First-principles data

Task: estimate the optB88-vdW//r2SCAN+rVV10 result for the reaction CHO2* + H* → H2 + CO2* at a full inhibitor layer of HCOOH (bound by HCOOH + OH* → CHO2* + H2O; 4.5 per nm²) on a-Al2O3 (7.2 OH/nm²) (supercell area of 1.11 nm²) (remark: r2SCAN+rVV10 missed its lab check on layers' densities and losses; one patch of a glass that a learned potential made; the initial surface has a lower form; the slab has a lower form).
Answer: activation energy Ea 1.78 eV

Task: estimate the optB88-vdW//r2SCAN+rVV10 result for the reaction Mo(C6H6)2 → C12H11Mo* + H* (by C-H scission) at a full inhibitor layer of bis(dimethylamino)dimethylsilane (bound by SiMe2(NMe2)2 → SiC6H17N2* + ½ H2; 2.0 per nm²) on clean Mo(110) (supercell area of 1.54 nm²) (remark: not checked against measurements; an unconfirmed saddle; the inhibitors move aside, over an unknown barrier).
Answer: activation energy from the adsorbed state 2.06 eV

Task: estimate the PBEsol on rescaled r2SCAN geometries result for an excess hydrogen atom in a-Ti60Ni40 (in one cell, at the highest saddle of the easiest endless path, with nearby atoms Ni 1.59, Ti 1.87, Ti 1.97, Ti 1.97 Å away, without zero-point energy) (remark: the same calculation in r2SCAN missed its lab check on diffusion barriers; for H in metallic glasses such barriers are mostly above the measured ones; a learned potential made the glass).
Answer: per-atom activation energy of the permeation coefficient with H2 gas as the reference state -0.25 eV and activation energy for diffusion Qd 0.59 eV

Q: What does rev-vdW-DF2 give for NH2N/Ni(111) (remark: this method missed its lab check)?
A: The ΔE_form (ref. NH3(g) and H2(g)) is 0.98 eV.

Task: estimate the optB88-vdW//rev-vdW-DF2 result for the reaction chain-C6* → CCCC* + C2* on Si-terminated IrSi(011) (axes b < a < c) (chain-C6: a chain of bare carbon atoms) (remark: the same calculation in rev-vdW-DF2 missed its lab check).
Answer: reaction barrier measured from the adsorbed reactant 1.88 eV

Q: What does detailed balance with unit sticking on optB88-vdW//rev-vdW-DF2 give for Rh(acac)(CO)2 on Rh(211) (acac: acetylacetonate) (remark: the same calculation in rev-vdW-DF2 missed its lab check on binding energies; some starts fell apart, so it may be short-lived)?
A: The common logarithm of the desorption rate coefficient k_des in s⁻¹ at 200 °C is -25.2, the common logarithm of the desorption rate coefficient k_des in s⁻¹ at 300 °C is -17.6 and the common logarithm of the desorption rate coefficient k_des in s⁻¹ at 400 °C is -12.3.

Q: What does DFT-r2SCAN give for an O atom (bonded to 2 In and 1 Ga at 1.84 to 2.23 Å) in a-InGaZnO (In:Ga:Zn = 3:1:1) (pristine structure from quench run 3) (remark: such values missed their lab check; a learned potential made the glass)?
A: The ¹⁷O quadrupolar coupling constant C_Q is 5.96 MHz and the quadrupolar asymmetry is 0.53.

Task: estimate the r2SCAN ΔSCF on r2SCAN+rVV10 geometries result for an O atom (in C3H9OSi; bonded to Si, and to Si of the surface) of reacted SiMe3(OMe) (split into C3H9OSi (on Si) and CH3 (on Si)) on Si(100)-p(2×2) (clean, buckled dimers) (adsorption density 0.85 nm⁻²) (remark: not checked against measurements; other products may be lower).
Answer: core-level O 1s binding-energy shift (relative to O bonded to C and Si in gaseous SiMe3(OMe)) -1.20 eV, initial-state part of the O 1s shift (relative to O bonded to C and Si in gaseous SiMe3(OMe)) 1.02 eV and final-state (screening) part of the O 1s shift (relative to O bonded to C and Si in gaseous SiMe3(OMe)) -2.22 eV

Q: What does r2SCAN+rVV10//rev-vdW-DF2 give for the reaction Al(CH3)3Cl* + Cu* → Al(CH3)2Cl* + Cu(CH3)* on Cu(111) (remark: the same calculation in rev-vdW-DF2 missed its lab check; the saddle is only one stage's, and another may be higher; DFT didn't follow the whole path)?
A: The reaction barrier referenced to the separately adsorbed reactants is 0.08 eV.

Q: What does DFT-r2SCAN give for interstitial fluorine in amorphous indium gallium zinc oxide (In:Ga:Zn = 5:1:3) (fluoride site at q = -1, bond lengths F–Zn 2.00 Å, F–In 2.24 and 2.57 Å, Fermi level at the CBM, relative to ½F2) (remark: a learned potential made the glass; not checked against measurements; one site in one model)?
A: The defect formation energy E^f[X^q] for q = -1 is -2.52 eV.

Q: What does PBE0-D3(BJ) give for the gas-phase reaction B(OH)3 → B(OH)2 + OH?
A: The B-L bond length in the reactant (L = leaving ligand, bound through O) is 1.366 Å, the total Mayer-Wiberg bond order to the leaving ligand is 1.08, the relaxed stretching force constant of the bond being broken is 620 N/m, the Bader charge of the leaving ligand in the reactant is -0.80 e and the electronic bond dissociation energy without fragment relaxation is 620 kJ/mol.

Task: estimate the r2SCAN+rVV10 result for the reaction Si-O + HF → Si-F + H-O of one molecule with one Si-O bond in Si36O75H6 model of amorphous SiO2 with a 1:6 OH-to-Si ratio (representative scissile bond of 1.62 Å, attacked Si center 4-fold coordinated by O, departing O 2-fold by Si with a bond angle of 142°) (remark: the glass is a bond-switching model).
Answer: ZPE correction to the energy of the reactant complex (relative to the isolated molecule and pristine glass) 0.08 eV, ZPE correction to the barrier measured from the separated reactants (free gas and empty glass) 0.02 eV and reaction-energy zero-point correction ΔZPE (free gas and pristine glass as reference) 0.10 eV

Task: estimate the rev-vdW-DF2 result for SiN adsorbed on Al-terminated Al3Ti(110).
Answer: nearest surface Al distance from adsorbate N 1.89 Å, nearest surface Ti distance from adsorbate N 2.22 Å, nearest surface Al distance from adsorbate Si 2.59 Å, nearest surface Ti distance from adsorbate Si 2.73 Å and internal N-Si bond length of the adsorbate 1.78 Å

Q: What does DFT-r2SCAN give for an O atom (neighbours Zn at 1.85 Å (which has 4 O), In at 2.11 Å (4 O), In at 2.15 Å (6 O); 2.87 Å from the defect) at an O vacancy (charge +1; the missing O was bonded to 2 In and 1 Ga; nearest metals In at 1.9 Å, In at 2.2 Å, Ga at 2.9 Å, Ga at 3.2 Å and Zn at 3.2 Å) in a-InGaZnO4 at a low density of 5.53 g/cm³ (remark: not checked against measurements; a learned potential made the glass; this form is never the stable one in HSE06)?
A: The isotropic hyperfine interaction constant of the ¹⁷O nucleus is -58.6 MHz, the principal ¹⁷O hyperfine coupling constant of smallest magnitude is -46.3 MHz, the ¹⁷O hyperfine principal value (intermediate in magnitude) is -46.6 MHz and the ¹⁷O hyperfine tensor eigenvalue of greatest magnitude is -82.7 MHz.

Q: What does HSE06-D3//r2SCAN+rVV10 give for the NO + clean bixbyite Y2O3(111) system (molecular adsorbate, areal density 0.52 nm⁻²) (remark: not checked against measurements)?
A: The adsorption energy (negative if bound) is -0.46 eV.

Q: What does r2SCAN ΔSCF on r2SCAN+rVV10 geometries give for a Cl atom (in Cl4Si2; bonded to Si; Cl-Si 2.05 Å) of reacted Si2Cl6 (split into Cl4Si2 (on O and Zr) and 2 × Cl (on Zr)) on pristine (-111) facet of m-ZrO2 (adsorption density 0.75 nm⁻²) (remark: its lab check passed, but had no case like this; other products may be lower)?
A: The Cl 2p3/2 XPS binding energy referred to the vacuum level of the surface before adsorption and calibrated to a single measured peak is 205.70 eV.